Simulation summary

Task: estimate the ωB97M-V/SMD//B3LYP-D4 result for the oxidative attack of peracetic acid on the Ge–Si bond of Ge(OH)<sub>3</sub>–SiH<sub>3</sub> (a cluster mimicking SiGe) in aqueous medium (3 extra explicit H2O, [etchant] = 1 M, multistep oxidation pathway) (remark: this method missed its lab check).
Answer: Gibbs energy of the first transition state relative to the separated reactants (Si-O forms, Ge-Si breaks and 3 H transfers, 25 °C) 66.6 kJ/mol, Gibbs energy of the intermediate relative to the separated reactants (with the bond broken and nothing in its place, 25 °C) 2.6 kJ/mol and Gibbs energy of the second transition state relative to the separated reactants (Ge-O forms, O-O breaks and H transfer, 25 °C) 35.0 kJ/mol

Q: What does ωB97M-V/SMD//B3LYP-D4 give for the aqueous cleavage of the Si-Si bond of Si(SiH3)F2-SiH3 (a cluster model of silicon) by HF2⁻ (no further explicit waters, etchant at 1 mol/L, associative path) (remark: this method missed its lab check; no saddle was found, so a constrained structure stands in for it; in ωB97M-V/SMD it lies below a neighboring minimum, so is no barrier from that side; with so few waters the separated reactants lie too high, so the etchant seems too reactive)?
A: The Gibbs energy of the first transition state relative to the separated reactants (Si-F forms, 25 °C) is 18.5 kJ/mol.

Q: What does DLPNO-CCSD(T)/CBS//B3LYP-D4 plus ωB97M-V/SMD solvation give for aqueous F⁻-assisted H<sub>2</sub>O<sub>2</sub> oxidation of the Si-Si bond of SiH(SiH<sub>3</sub>)F-SiH<sub>3</sub>, a cluster model for silicon (3 extra waters included explicitly, relative to the preassociated etchant at 1 M, multistep oxidation path) (remark: this method missed its lab check; no saddle was found, so a constrained structure stands in for it)?
A: The Gibbs energy of the first transition state relative to the separated reactants (Si-O forms and H transfer, 25 °C) is 42.2 kJ/mol.

Q: What does DLPNO-CCSD(T)/CBS//B3LYP-D4 plus ωB97M-V/SMD solvation give for the aqueous cleavage of the P-O bond of PH(O)(OCH2CH3)-OCH2CH3 by acid hydrolysis with H3O⁺ (3 further explicit waters, etchant at 1 mol/L, associative path) (remark: this method missed its lab check; probably too high, as the hydronium must stay beside the bond)?
A: The Gibbs energy of the first transition state relative to the separated reactants (P-O forms and 2 H transfers, 25 °C) is 121.2 kJ/mol and the Gibbs energy of the product complex relative to the separated reactants (25 °C) is 26.5 kJ/mol.

Task: estimate the LC-ωPBE-D3(BJ)/SMD//B3LYP-D4 result for the aqueous oxidation of the Ge-Sn bond of GeF3-SnH3 (a cluster model of GeSn) by HO2⁻ (3 further explicit waters, etchant at 1 mol/L, multistep oxidation) (remark: this method missed its lab check; no saddle was found, so a constrained structure stands in for it; in ωB97M-V/SMD it lies below a neighboring minimum, so is no barrier from that side).
Answer: Gibbs energy of the first transition state relative to the separated reactants (Ge-O forms, 25 °C) 55.2 kJ/mol

Q: What does LC-ωPBE-D3(BJ)/SMD//B3LYP-D4 give for Si-O bond breaking by HF<sub>2</sub>⁻(aq) in SiO<sub>2</sub> modeled as a SiF<sub>3</sub>-OSiH<sub>3</sub> cluster (3 extra explicit H2O, [etchant] = 1 M, associative pathway) (remark: this method missed its lab check)?
A: The Gibbs energy of the first transition state relative to the separated reactants (Si-F forms and H transfer, 25 °C) is 24.8 kJ/mol.

Task: estimate the LC-ωPBE-D3(BJ)/SMD//B3LYP-D4 result for the aqueous cleavage of the Si-Si bond of SiH2-Si on an edge of a ten-atom cage cut from silicon and capped with H, as on a (100) face (a cluster model of silicon) by HF (3 further explicit waters, etchant at 1 mol/L, associative path) (remark: this method missed its lab check; in ωB97M-V/SMD it lies below a neighboring minimum, so is no barrier from that side).
Answer: Gibbs energy of the first transition state relative to the separated reactants (Si-F forms and 2 H transfers, 25 °C) 79.6 kJ/mol and Gibbs energy of the third transition state relative to the separated reactants (H transfer, 25 °C) 106.4 kJ/mol

Task: estimate the ωB97M-V/C-PCM//B3LYP-D4 result for the water-induced splitting of the Si–N linkage of SiF<sub>3</sub>-NHSi(NH<sub>2</sub>)<sub>3</sub> (a molecular model of silicon nitride) in aqueous media (associative route in pure H₂O, 3 explicit waters in addition to the reactants) (remark: this method missed its lab check; the vibrations don't confirm a saddle).
Answer: Gibbs energy of the first transition state relative to the separated reactants (Si-O forms, 25 °C) 26.7 kJ/mol

Q: What does ωB97M-V/SMD//B3LYP-D4 give for the reaction GeH<sub>2</sub>(OH)-GeH<sub>3</sub> + NH<sub>2</sub>O⁻ (Ge-Ge cleavage, aqueous, Ge cluster model) (3 extra explicit H2O, [etchant] = 1 M, associative pathway) (remark: this method missed its lab check; no saddle was found, so a constrained structure stands in for it)?
A: The Gibbs energy of the first transition state relative to the separated reactants (Ge-O forms, 25 °C) is 27.6 kJ/mol.

Task: estimate the LC-ωPBE-D3(BJ)/SMD//B3LYP-D4 result for aqueous Si-Si bond oxidation by H<sub>2</sub>O<sub>2</sub> with added HF in the SiH(SiH<sub>3</sub>)F-SiH<sub>3</sub> cluster used to model silicon (3 extra waters included explicitly, relative to the preassociated etchant at 1 M, multistep oxidation path) (remark: this method missed its lab check; in ωB97M-V/SMD it lies below a neighboring minimum, so is no barrier from that side).
Answer: Gibbs energy of the first transition state relative to the separated reactants (Si-O forms and H transfer, 25 °C) 38.2 kJ/mol

Q: What does r2SCAN-D4/SMD//B3LYP-D4 give for the aqueous oxidation of the Si-Si bond of SiF3-SiH2BH3⁻ (a cluster model of boron-doped silicon) by H2O2 (3 extra explicit H2O, [etchant] = 1 M, multistep oxidation pathway) (remark: this method missed its lab check; in ωB97M-V/SMD it lies below a neighboring minimum, so is no barrier from that side)?
A: The Gibbs energy of the first transition state relative to the separated reactants (Si-O forms and H transfer, 25 °C) is 38.8 kJ/mol.

Q: What does LC-ωPBE-D3(BJ)/SMD//B3LYP-D4 give for water attack facilitated by H<sub>2</sub>SO<sub>4</sub>(aq) on the SiN_x model cluster SiF<sub>3</sub>-NHSiH<sub>3</sub> with rupture of the Si–N bond (3 more waters included explicitly, 1 mol dm⁻³ etchant with its components already associated, proceeds associatively) (remark: this method missed its lab check; no saddle was found, so a constrained structure stands in for it; in ωB97M-V/SMD it lies below a neighboring minimum, so is no barrier from that side)?
A: The Gibbs energy of the first transition state relative to the separated reactants (Si-O forms and H transfer, 25 °C) is 35.2 kJ/mol.

Q: What does ωB97M-V/C-PCM//B3LYP-D4 give for the aqueous cleavage of the In-O bond of In(OH)<sub>2</sub>(H<sub>2</sub>O)-OGa(OH)<sub>2</sub>(H<sub>2</sub>O) (a cluster model of an oxide of In, Ga, Zn or Sn, such as IGZO or ITO) by HCl (3 more waters included explicitly, 1 mol dm⁻³ etchant with its components already associated, metal first takes up the new ligand) (remark: this method missed its lab check; includes the metal's uptake of water; the metal may hold too few waters; forms with a further bridge, which can be much lower, were left out)?
A: The Gibbs energy of the first transition state relative to the separated reactants (In-Cl forms, 25 °C) is -97.9 kJ/mol and the Gibbs energy of the product complex relative to the separated reactants (25 °C) is -111.9 kJ/mol.

Task: estimate the ωB97M-V/C-PCM//B3LYP-D4 result for the hydrolysis of the Si–H bond of the silicon cluster model SiH(SiH<sub>3</sub>)(OH)-H in water (associative route in pure H₂O, 3 explicit waters in addition to the reactants) (remark: this method missed its lab check; in ωB97M-V/SMD it lies below a neighboring minimum, so is no barrier from that side).
Answer: Gibbs energy of the first transition state relative to the separated reactants (Si-O forms and 2 H transfers, 25 °C) 98.1 kJ/mol

Task: estimate the ωB97M-V/SMD//B3LYP-D4 result for cleavage of the Sn-O bond of a Sn(OH)<sub>3</sub>-OGa(OH)<sub>2</sub>(H<sub>2</sub>O) model cluster (oxide of In, Ga, Zn or Sn, e.g. IGZO, ITO) by HCl in water (3 more waters included explicitly, 1 mol dm⁻³ etchant with its components already associated, metal first takes up the new ligand) (remark: this method missed its lab check; includes the metal's uptake of water; the metal may hold too few waters; forms with a further bridge, which can be much lower, were left out).
Answer: Gibbs energy of the first transition state relative to the separated reactants (Sn-Cl forms, 25 °C) -59.6 kJ/mol, Gibbs energy of the intermediate relative to the separated reactants (with the bond whole and a new group other than water on the metal, 25 °C) -118.4 kJ/mol, Gibbs energy of the second transition state relative to the separated reactants (Sn-O breaks, 25 °C) -65.3 kJ/mol and Gibbs energy of the product complex relative to the separated reactants (25 °C) -94.2 kJ/mol

Q: What does PBE0-D3(BJ)/SMD//B3LYP-D4 give for aqueous-phase Si–F bond cleavage by H2O in a Si(SiH<sub>3</sub>)<sub>3</sub>–F cluster representing silicon after halogen etching (associative route in pure H₂O, 4 explicit waters in addition to the reactants) (remark: this method missed its lab check; no saddle was found, so a constrained structure stands in for it)?
A: The Gibbs energy of the first transition state relative to the separated reactants (Si-O forms, 25 °C) is 43.5 kJ/mol.

Q: What does PBE0-D3(BJ)/SMD//B3LYP-D4 give for Si-Si cleavage by OH⁻(aq) in silicon modeled as the SiH<sub>3</sub>-SiH<sub>3</sub> cluster (no additional explicit waters, 1 M etchant, associative pathway) (remark: this method missed its lab check; the vibrations don't confirm a saddle; with so few waters the separated reactants lie too high, so the etchant seems too reactive)?
A: The Gibbs energy of the first transition state relative to the separated reactants (Si-O forms, 25 °C) is 30.7 kJ/mol.

Task: estimate the r2SCAN-D4/SMD//B3LYP-D4 result for the aqueous oxidation of the Ge-Si bond of GeH2-Si on an edge of a ten-atom cage cut from silicon and capped with H, as on a (100) face, with Si elsewhere (a cluster model of SiGe) by H2O2 (3 extra explicit H2O, [etchant] = 1 M, multistep oxidation pathway) (remark: this method missed its lab check; in ωB97M-V/SMD it lies below a neighboring minimum, so is no barrier from that side).
Answer: Gibbs energy of the first transition state relative to the separated reactants (Si-O forms and 2 H transfers, 25 °C) 79.5 kJ/mol

Q: What does PBE0-D3(BJ)/SMD//B3LYP-D4 give for HCl-assisted H<sub>2</sub>O<sub>2</sub> oxidation of the Si–H bond in Si(SiH<sub>3</sub>)<sub>2</sub>F-H in water (Si cluster model) (3 extra waters included explicitly, relative to the preassociated etchant at 1 M, multistep oxidation path) (remark: this method missed its lab check; in ωB97M-V/SMD it lies below a neighboring minimum, so is no barrier from that side)?
A: The Gibbs energy of the first transition state relative to the separated reactants (Si-O forms and H transfer, 25 °C) is 59.5 kJ/mol.

Task: estimate the PBE0-D3(BJ)/SMD//B3LYP-D4 result for the aqueous cleavage of the Sn-O bond of Sn(CH3)(OH)2-OSn(OH)2CH3 (a cluster model of a tin-oxo resist) by acetic acid (microsolvated by 3 extra waters, 1 mol/L etchant, metal binds the entering ligand first) (remark: this method missed its lab check; the vibrations don't confirm a saddle; includes the metal's uptake of water; the metal may hold too few waters; forms with a further bridge, which can be much lower, were left out).
Answer: Gibbs energy of the first transition state relative to the separated reactants (Sn-O forms and H transfer, 25 °C) -5.3 kJ/mol

Task: estimate the PBE0-D3(BJ)/SMD//B3LYP-D4 result for the Si(NHSiH<sub>3</sub>)F<sub>2</sub>-NHSiH<sub>3</sub> + N(CH<sub>3</sub>)<sub>4</sub>⁺/OH⁻ reaction in water (Si–N cleavage, silicon nitride cluster model) (3 more waters included explicitly, 1 mol dm⁻³ etchant with its components already associated, proceeds associatively) (remark: this method missed its lab check; in ωB97M-V/SMD it lies below a neighboring minimum, so is no barrier from that side; the vibrations don't confirm a saddle).
Answer: Gibbs energy of the first transition state relative to the separated reactants (Si-O forms and H transfer, 25 °C) 25.1 kJ/mol

Q: What does ωB97M-V/SMD//B3LYP-D4 give for the aqueous cleavage of the Hf-O bond of Hf(OH)3-OSi(OH)3 (a cluster model of a silicate of Hf) by HCl (3 further explicit waters, etchant at 1 mol/L, its parts already together, a path on which the metal first binds the new group) (remark: this method missed its lab check; includes the metal's uptake of water; the metal may hold too few waters; forms with a further bridge, which can be much lower, were left out)?
A: The Gibbs energy of the first transition state relative to the separated reactants (Hf-Cl forms, 25 °C) is -55.4 kJ/mol and the Gibbs energy of the third transition state relative to the separated reactants (Hf-O breaks, 25 °C) is -22.7 kJ/mol.

Task: estimate the LC-ωPBE-D3(BJ)/SMD//B3LYP-D4 result for the aqueous cleavage of the Ge-O bond of Ge(OGeH3)2(OH)-OGeH3 (a cluster model of GeO2) by H2O2 (keeping its O-O bond) (3 further explicit waters, etchant at 1 mol/L, associative path) (remark: this method missed its lab check; in ωB97M-V/SMD it lies below a neighboring minimum, so is no barrier from that side).
Answer: Gibbs energy of the first transition state relative to the separated reactants (Ge-O forms and 2 H transfers, 25 °C) 68.7 kJ/mol and Gibbs energy of the second transition state relative to the separated reactants (H transfer, 25 °C) 67.2 kJ/mol